First-principles data

| Compound | Symmetry | Case | Method | Computed energy band gap [eV] |
|---|---|---|---|---|
| SnReSe₄ | P6̄m2, hexagonal | +2.4% shear, axes [112̄0] and [11̄00] | r2SCAN+rVV10 | 0.00 |